First-principles data

We ran DFT (r2SCAN) on a (110)-oriented surface of tetragonal Ru₂CoNi₂Al₅ [P4mm] (t_film = 6.2 Å) and found that its vacuum work function is 4.89 eV.